DFT results

When orthorhombic Au$_2$Nb$_2$Rh (Immm) is calculated with GGA-PBEsol, the cell volume per atom is 16.2 Å³ per atom. When orthorhombic GeHfSn$_2$Zr$_5$ (Amm2) is calculated with r²SCAN, the cell volume per atom is 21.9 Å³ per atom. We ran GGA-PBEsol on Co2HfSiGe (Cmcm) (remark: doubtful: it relaxed to a cell whose proportions differ from the given one's by over 8%) and found that its cell volume per atom is 13.5 Å³ per atom. When hexagonal AlBaGa (P$\bar{6}$m2) is calculated with MACE-MPA-0 (machine-learned potential), the cell volume per atom is 29.6 Å³ per atom. When cubic Hf$_6$In$_2$S (Fm$\bar{3}$m) is calculated with PET-OMAD-S+D3(BJ) (machine-learned potential), the cell volume per atom is 20.3 Å³ per atom. When monoclinic Hf$_2$Mo$_3$Si$_4$ (P2$_1$/c) is calculated with r²SCAN, the cell volume per atom is 15.4 Å³ per atom. We ran GGA-PBEsol on orthorhombic AgBr$_2$Cu$_2$I$_2$ (Cmm2) and found that its cell volume per atom is 28.7 Å³ per atom. When monoclinic C$_6$In$_3$Tl$_5$ (Pm) is calculated with GGA-PBEsol, the cell volume per atom is 18.1 Å³ per atom. When hexagonal Au$_6$InSb (P$\bar{6}$m2) is calculated with r²SCAN (remark: doubtful: it relaxed to a cell whose proportions differ from the given one's by over 8%), the cell volume per atom is 19.3 Å³ per atom. When Li2Mg2BiAs (P-4m2) is calculated with HSE, the cell volume per atom is 22.5 Å³ per atom. We ran r²SCAN on monoclinic Au$_3$Sc$_4$Sn (C2/m) and found that its cell volume per atom is 20.4 Å³ per atom. When monoclinic Cr$_4$MoV$_4$ (Cm) is calculated with vdW-DF2, the cell volume per atom is 13.4 Å³ per atom.